{"compound": "monoclinic WTa10", "space_group": "C2/m", "method": "r2SCAN", "hyperbolic bandwidth [eV]": 0.00}
{"compound": "orthorhombic CoMn2B2", "space_group": "Cmmm", "method": "r2SCAN", "hyperbolic bandwidth [eV]": 0.00}
{"compound": "tetragonal Au4Cu", "space_group": "I4/mmm", "method": "r2SCAN", "hyperbolic bandwidth [eV]": 0.00}
{"compound": "tetragonal Al4CuFe3", "space_group": "P4/mmm", "method": "r2SCAN", "hyperbolic bandwidth [eV]": 0.00}
{"compound": "orthorhombic Pt2PdB", "space_group": "Cmcm", "method": "r2SCAN", "hyperbolic bandwidth [eV]": 0.00}
{"compound": "hexagonal Hg3Li", "space_group": "P63/mmc", "method": "r2SCAN", "hyperbolic bandwidth [eV]": 0.00}
{"compound": "AgTe3", "space_group": "I4/mmm", "method": "r²SCAN+rVV10", "hyperbolic bandwidth [eV]": 0.40}
{"compound": "tetragonal ordered Ta0.625Nb0.375", "space_group": "P4/mmm", "method": "r2SCAN", "hyperbolic bandwidth [eV]": 0.00}
{"compound": "LaCu3", "space_group": "Pnma", "method": "r2SCAN", "hyperbolic bandwidth [eV]": 0.00}
{"compound": "rhombohedral BiSb2Te4", "space_group": "R-3m", "method": "r²SCAN+rVV10", "hyperbolic bandwidth [eV]": 0.03}
{"compound": "tetragonal Pt6Mg2B", "space_group": "P4/mmm", "method": "r2SCAN", "hyperbolic bandwidth [eV]": 0.00}
{"compound": "tetragonal ordered Ni3In0.5Al0.5", "space_group": "P4/mmm", "method": "r2SCAN", "hyperbolic bandwidth [eV]": 0.00}